HSE06 + transition-state theory with a kT/h prefactor run on regular Si-O bond near the a-Y2O3/a-SiO2 interface, 0.7 Å into the amorphous SiO2 from interface 1, total charge 0, reaction: among the atoms of Si-O + a free H atom, a step that breaks Y-O, Y-O and Si-O and forms Y-O, Y-O, Y-O and O-H (remark: one path at one site in one model; a more direct path may be much lower; an end point may not be fully relaxed; may include a change elsewhere in the stack; not checked against measurements) finished: common logarithm of the forward rate coefficient in s⁻¹, with zero-point correction, at 125 °C = -0.5, common logarithm of the forward rate coefficient in s⁻¹, with zero-point correction, at 400 °C = 5.2, log10 of the ZPE-corrected reverse rate constant in s⁻¹ at 125 °C = -5.9, log10 of the ZPE-corrected reverse rate constant in s⁻¹ at 400 °C = 2.0
r²SCAN on HSE06 geometries run on hafnium zirconate (space group Pc), vacancy–tungsten defect pair (V_O–W_Hf), polar orthorhombic phase, Hf and Zr in alternate (001) planes, charge -1, spin 1/2, on the O site with 1 Hf and 2 Zr at a mean 2.11 Å, about C1 symmetry, nucleus: Zr with 6 O at 2.02 to 2.27 Å, 3.1 Å from the atom with the most spin (remark: hardly checked against measurements for such a metal; this charge is never the stable one; the ground state is unsure; the isotropic part lacks core polarization; in a test radical the isotropic part was over 25% off the all-electron value) finished: ⁹¹Zr anisotropic hyperfine coupling constant b (A∥ = a + 2b) = -2.16 MHz
PBEsol run on β-Si3N4(0001) with 6.0 NH2 and 6.0 NH per nm², band of the wag of H bonded to two B (mixed with the twist of BH2 bonded to B and N; wag of BH2 bonded to B and N; one mode per cell) at the reacting site after the step N-H* + B2H6 → N-B2H5* + H2, 1.5 nm² cell (remark: such values missed their lab check in r2SCAN+rVV10; the product may have lower forms) finished: vibrational frequency in the harmonic approximation = 1017 cm⁻¹
ωB97M-V/SMD//B3LYP-D4 run on TS-2 of aqueous F⁻ attack cleaving the Si–Si bond in Si(OH)3-SiH2SiH3, a silicon cluster model, 3 further explicit waters, etchant at 1 mol/L, associative path; at this point: Si-Si breaks finished: Wiberg bond index of the Si–Si bond to the leaving group = 0.33, IAO partial charge of the central Si = 1.86 e, intrinsic atomic orbital (IAO) charge of the departing silicon = -0.30 e
r²SCAN run on amorphous In-Ga oxide (In:Ga = 3:1), H on metal at an O vacancy holding one H (charge -1; with two electrons trapped on metals) (remark: such values missed their lab check, which had only other elements; a learned potential made the glass; most sites may ionize in a larger cell; some sites aren't minima in HSE06; some sites include a lasting rearrangement of the glass; most sites are probably less stable than at charge +1) finished: average of abs(C_Q) for hydrogen-2 over the 7 sites where it is bound to 1 In and 1 Ga = 0.072 MHz
r²SCAN-D4//rev-vdW-DF2 run on solid Fe(C14H8F6) (C14H8F6 has SMILES FC1(F)C(F)(F)C(F)([c-]2cccc2)C1(F)[c-]1cccc1), molecular crystal, space group P21/c, 4 formula units per primitive cell (remark: the same calculation in rev-vdW-DF2 missed its lab check on differences between like compounds) finished: sublimation energy excluding zero-point and thermal contributions = 95.2 kJ/mol, heat of sublimation at 298 K = 90.2 kJ/mol, D4 vdW part of the vibrationless sublimation energy = 57.8 kJ/mol
r²SCAN run on one excess Mo atom in hydrogenated a-SiCN at 21 at.% H, for q = +1, averaged over cells with only the lowest-energy site of each counted (remark: this method missed its lab check; the glass is a bond-switching model; the guest binds to a flaw of the glass in some cells) finished: d_min(Mo–X), X = any neighbouring atom = 1.86 Å
rev-vdW-DF2//r²SCAN+rVV10 run on otherwise clean Si(001)-(2×1) with rebonded SB step edges, reaction GeH3* → GeH2* + H* (decomposition of an adsorbed fragment; the group's H moves to a surface Si atom that is two bonds from its site, and its Ge atom bonds to a surface Si atom that is bonded to its site) at two neighbouring rebonded atoms at a step's foot (Si-GeH3 and Si-H), 4.73 nm² surface cell (remark: not checked against measurements; a bare dimer is flat rather than buckled in some state; its electronic state is in doubt; the steps were kept buckled, though a level form with spins is lower in some methods) finished: reaction energy ΔE = -0.64 eV
r²SCAN+rVV10 run on low-cristobalite SiO2(101) carrying 4.9 single (Q³) SiOH groups per 100 Å², reaction O-Si(SiCl3)Cl2* + H2 → O-SiH(SiCl3)Cl* + HCl (co-reactant's ligand exchange; following O-H* + Si2Cl6 → O-Si(SiCl3)Cl2* + HCl; the grafted Si is bonded to one O of the surface; SiCl3 = trichlorosilyl), 1.63 nm² supercell (remark: not checked against measurements) finished: ΔE_ads of the pre-reaction complex (negative when bound) = -0.08 eV, net energy change from isolated reactants to isolated products = 0.99 eV, net energy change for adsorption plus surface reaction, starting from separated reactants and excluding product desorption = 0.73 eV, energy cost of releasing the product molecule from the surface into the gas phase = 0.26 eV
DD-r²SCAN run on β-gallium sesquioxide (space group C2/m), zinc–tin defect pair (Zn_Ga–Sn_Ga), lowest formation energy configuration for each q (remark: not checked against measurements) finished: V_rel (q = 0) = 9.6 Å^3, biaxial strain coefficient of the formation energy, (001) plane, tensile strain positive, charge state q = 0 = -166 meV/%, ∂E_form/∂ε for [100] uniaxial loading with free lateral relaxation, tensile strain positive, charge 0 = -35 meV/%
rev-vdW-DF2 run on SiF2 adsorbed on the Pt(111) surface finished: smallest bond length between Si of the adsorbate and Pt of the surface = 2.31 Å, length of the F–Si bond in the adsorbed state = 1.60 Å
DD-r²SCAN run on cubic yttrium sesquioxide, aluminum dopant on an yttrium site (Al_Y), Y site with O coordination number 6 and average bond distance 2.28 Å, supercell moment 1 μB for charge +1, 0 μB for charge 0 (remark: such values missed their lab check) finished: relaxation energy in charge state +1, from the equilibrium geometry of charge state 0 = 1.27 eV, Huang–Rhys factor on the q = +1 potential energy surface, starting from the q = 0 structure = 32, ħΩ (charge +1, +1/0 configuration coordinate) = 34 meV, relaxation energy in charge state 0, from the equilibrium geometry of charge state +1 = 1.37 eV, Huang–Rhys factor on the q = 0 potential energy surface, starting from the q = +1 structure = 33, ħΩ (charge 0, +1/0 configuration coordinate) = 37 meV
r²SCAN+rVV10 run on (0001) surface of InN, hydrogen-terminated away from the reaction site, reaction B(C2H5)3(g) + NH2* → NH(B(C2H5)2)* + C2H6(g) (exchange with a surface group; the two bonds swap partners) at a surface In atom, H-covered to 0.75 monolayer, next to an H-covered In, 1.30 nm² periodic surface cell (remark: not checked against measurements; the surface rearranged as it relaxed) finished: transition-state energy relative to an intermediate = 1.38 eV, transition-state energy relative to the separated reactants = -0.37 eV, energy barrier of the reverse surface reaction, from adsorbed products = 0.88 eV
r²SCAN with a full core hole run on Ga-Zn-O in the amorphous phase (Ga:Zn at. ratio 1:5), O atom (neighbours Zn at 1.96 Å (which has 4 O), Zn at 1.97 Å (3 O), Zn at 2.05 Å (4 O), Zn at 2.09 Å (4 O); 2.95 Å from the defect) at an O vacancy (charge 0; the missing O was bonded to 2 Ga and 1 Zn; nearest metals Ga at 1.6 Å, Ga at 1.8 Å, Zn at 2.5 Å, Zn at 3.0 Å and Zn at 3.4 Å), broadened by 1 eV, energy scale aligned to the experimental peak of ZnO (remark: not checked against measurements; a learned potential made the glass) finished: O K-edge σ_abs at peak 1 of 3 = 1.16 Mb, absolute height of the 2nd of 3 peaks in the oxygen K-edge absorption spectrum = 0.52 Mb, σ_abs at the 3rd of 3 O K-edge peaks = 0.55 Mb
rev-vdW-DF2//r²SCAN+rVV10 run on hydroxylated rutile-phase SnO2(110) bearing 4.7 terminal and 4.7 bridging OH groups per nm², reaction O-H* + Hf(NMe2)4 → O-Hf(NMe2)3* + HNMe2 (first ligand exchange), 1.29 nm² surface cell (remark: not checked against measurements; sensitive to the slab's thickness) finished: E_rxn with the gaseous product still adsorbed, relative to the separated reactants = -1.89 eV
G₀W₀@r²SCAN + r²SCAN relaxation energies run on rhombohedral yttrium oxide fluoride, nitrogen dopant on an oxygen site (N_O) (remark: a charge may not be stable; an unsure finite-size correction; the carriers may be the host's own; the host's gap may be too narrow; not converged with the cell's size; not checked against measurements) finished: (+5/+4) charge transition level above the VBM = 0.36 eV